{"formula": "Mn2Fe4Ga2H", "sg": "No. 123", "xc": "DFT-r2SCAN", "volume [Å³ per atom]": 11}
{"formula": "(113) SrPd5Sn3 surface", "sg": "No. 63", "xc": "RPBE", "surface energy [J/m²]": 0.7}
{"formula": "BaDy2MnO5", "sg": "Pnma", "xc": "r²SCAN+U", "remark": "4f moments left out", "net magnetic moment [μB per atom]": 0.0}
{"formula": "PdTe", "sg": "P42/m", "case": "(211) surface", "xc": "r²SCAN+rVV10", "surface energy [J/m²]": 0.7}
{"formula": "C3O6N8", "sg": "P21212", "xc": "evGW0 from r²SCAN", "least direct gap by evGW0 [eV]": 6.30}
{"formula": "WIr2Zn", "sg": "No. 25", "xc": "DFT-r2SCAN", "net magnetic moment [μB per atom]": 0.0}
{"formula": "Ag8Al", "sg": "No. 139", "xc": "DFT-r2SCAN", "formation energy [eV per atom]": 0.0}
{"formula": "Ca3Hf2O7", "sg": "Ccce", "xc": "DFT-r2SCAN", "formation energy [eV per atom]": -3.5}
{"formula": "Ti3Sn", "sg": "Pm-3m", "xc": "r²SCAN+rVV10", "calculated band gap [eV]": 0.0}
{"formula": "CuZn2InSe4", "sg": "No. 82", "xc": "DFT-r2SCAN", "bulk modulus [GPa]": 63}
{"formula": "Li3TlNb8O22", "sg": "No. 1", "case": "gap: own, wavelength: 589, thickness: 500", "xc": "r²SCAN with independent particles and r²SCANh's gap, at long wavelengths", "long-wave refractive index by independent particles": 2.29, "long-wave birefringence by independent particles": 0.091}
{"formula": "Bi3HfGe6O18", "sg": "No. 1", "xc": "DFT-r2SCAN", "volume [Å³ per atom]": 15}
{"formula": "ordered HfSe1.5S1.5", "sg": "No. 6", "xc": "G0W0 from r²SCAN (with r²SCAN's spin-orbit coupling added)", "calculated least direct gap by G0W0 with spin-orbit coupling [eV]": 1.60, "calculated excess of the least direct gap over the band gap by G0W0 with spin-orbit coupling [eV]": 0.04}
{"formula": "SiAs4Se8", "sg": "No. 81", "xc": "DD-RSH-CAM with spin-orbit coupling", "calculated band gap [eV]": 2.0}
{"formula": "Sr7CaMn4Fe4O24", "sg": "R3m", "xc": "DFT-r2SCAN", "density [g/cm³]": 5.56, "energy above competing phases [meV/atom]": 27, "cohesive energy [eV/atom]": 5.29, "states at Fermi level [per eV per atom]": 0.07}
{"formula": "(0001) Ni3In2Se2 surface", "sg": "No. 166", "xc": "the study of adsorption in HSE06 (starting from r²SCAN's structures)", "adsorption energy of H by HSE06 [eV]": -0.276, "adsorption energy of CO by HSE06 [eV]": -0.70, "adsorption energy of H less that of CO by HSE06 [eV]": 0.42}